BeZn<sub>3</sub>S<sub>2</sub>Se<sub>2</sub> (Cmm2, no. 35)
functional: AM05
remark: doubtful: it includes the strain energy of another functional's geometry
formation enthalpy: -0.73 eV/atom

NbZr2SiC4 (P3m1)
functional: DFT-HSE06
theoretical band gap: 0.00 eV

Sr<sub>4</sub>SbBiO (I4mm, no. 107)
functional: DFT-r2SCAN
atomic volume: 31.4 Å3/atom

In<sub>4</sub>AlP<sub>4</sub>As (Imm2, no. 44)
functional: DFT-PBEsol
theoretical min. direct gap: 0.728 eV

Y6InBiC2 (Fm-3m)
functional: HSE12
theoretical band gap: 0.00 eV

Be<sub>4</sub>Se<sub>3</sub>O (P-43m, no. 215), ε = +2% along [110], all other strain components zero
functional: DFT-HSE06
theoretical min. direct gap: 2.567 eV

Sc<sub>4</sub>Sb<sub>3</sub>Se (Pm-3m, no. 221)
functional: optB86b-vdW
atomic volume: 23.9 Å3/atom

Ta<sub>2</sub>PtPd (Cmmm, no. 65)
functional: HSEsol
bulk elastic modulus: 263 GPa